[DFT (r2SCAN)] orthorhombic GaMoLa in Pnma: atomic volume = 22.1 A^3/atom
[DFT (r2SCAN)] tetragonal ScLaSr2O5 in P4/mmm: atomic volume = 15.7 A^3/atom
[DFT (r2SCAN)] hexagonal Cr8CoCd3S16 in P6_3mc: atomic volume = 18.8 A^3/atom
[DFT (r2SCAN)] tetragonal CuBO2 in I-42d: atomic volume = 8.0 A^3/atom
[r2SCAN+rVV10] tetragonal SnAlCuF7 in P4/nmm: atomic volume = 15.7 A^3/atom
[DFT (r2SCAN)] rhombohedral TiBaAs2 in R-3m: atomic volume = 24.9 A^3/atom
[DFT (r2SCAN)] monoclinic RhHfO5B in P2_1/c: atomic volume = 9.9 A^3/atom
[DFT (r2SCAN)] orthorhombic Rh3TaGe3 in Pnma: atomic volume = 15.4 A^3/atom